{"formula": "ordered In0.25Al0.75As", "sg": "#215", "case": "K-on-In substitution (KIn), ordered phase of the alloy", "xc": "r²SCAN", "remark": "this charge state isn't settled", "shortest K–As separation, defect charge +1 [Å]": 2.93, "K off-site displacement, q = +1 [Å]": 0.71}